{"formula": "orthorhombic B2 Be2 O5", "sg": "Ima2", "xc": "r2SCAN", "electronic permittivity by r2SCAN": 2.70}
{"formula": "rhombohedral Al1 Co1 O3", "sg": "R3c", "xc": "HSE06", "bulk modulus in HSE06 [GPa]": 269, "shear modulus in HSE06 [GPa]": 171, "Young's modulus in HSE06 [GPa]": 424}